First-principles data

free-standing ZrO2 slab (parent phase: tetragonal P42/nmc, orientation: (101), cation layers: 2), indexing cell 3.6 Å × 3.6 Å × 5.2 Å, H2O uptake of 4 per 45 Å² per side by one-shot HSE06 on r2SCAN+rVV10 orbitals and geometries (remark: not checked against measurements; sensitive to the arrangement of H; the k-mesh can miss a band edge) -> E_vac − E_CBM(bulk) averaged over both faces 0.94 eV
slab model of the monoclinic HfO2 (011) surface (P21/c, free-standing, 8 cation layers), with 3 NH in place of 3 O per face in a 37 Å² surface unit cell by r2SCAN+rVV10 (remark: not checked against measurements; sensitive to the arrangement of H; the k-mesh can miss a band edge) -> E_vac − E_CBM(bulk) averaged over both faces 1.05 eV
freestanding (101)-oriented Hf0.5Zr0.5O2 thin film 12 cation layers thick, cut from the ferroelectric orthorhombic Pca2_1 phase, polar c axis, alternating Hf/Zr planes, (1×2) surface cell, 1 O²⁻ added to the positive face and as many removed from the negative face per 74 Å² by r2SCAN+rVV10 (remark: not checked against measurements; the k-mesh can miss a band edge) -> E_ea relative to the bulk conduction-band edge (positively polarised face) 2.70 eV, bulk-referenced electron affinity (negative polarization face) 1.74 eV